Formula, Symmetry, System, Method, Remark, Result
F/O/Ru(0001) coadsorption system (7.9 F/nm² added to 1/4 ML of hcp-site O in a 2×2 pattern), -, 1.01 nm² surface cell, r2SCAN+rVV10, from a provisional projection, "average ICOHP per intact back bond to O or Ru prior to modification, for surface Ru subsequently coordinated by 1 added F -1.64 eV; post-modification mean ICOHP of intact back-bonds to O and Ru at surface Ru sites with 1 added F -1.59 eV"
H2O + I → HI + OH reaction with all species adsorbed on Mo(110), -, -, harmonic transition-state theory on rev-vdW-DF2, this method missed its lab check on barriers, log10 of the forward rate constant in site⁻¹ s⁻¹ at 200 °C and unit coverages 0.0; log10 of the forward rate constant in site⁻¹ s⁻¹ at 300 °C and unit coverages 2.1; log10 of the forward rate constant in site⁻¹ s⁻¹ at 400 °C and unit coverages 3.5; log10 of the backward rate constant in site⁻¹ s⁻¹ at 300 °C and unit coverages 10.7
TiZrPb2O6, R3m, "P replacing Pb (P_{Pb}), Wyckoff 3a site, 9-fold coordinated by O, mean neighbour distance 2.77 Å", r²SCAN, a lower state may be missing, number of singly occupied orbitals in the +3 charge state 0.0
a-HfO2/a-In3GaZn2O8 interface with a nearby oxygen vacancy, -, "6.3 Å into the amorphous In3GaZn2O8 from interface 2, total charge 0, reaction: the O vacancy + H2 → 2 H on its cations", HSE06 + transition-state theory with a kT/h prefactor, one path at one site in one model; may include a change elsewhere in the stack; not checked against measurements, log10 of the forward rate constant (s⁻¹) from the ZPE-corrected barrier at 125 °C 4.5; log10 of the forward rate constant (s⁻¹) from the ZPE-corrected barrier at 400 °C 8.2; zero-point-corrected log10 of the reverse reaction rate in s⁻¹ at 125 °C -0.1; zero-point-corrected log10 of the reverse reaction rate in s⁻¹ at 400 °C 5.5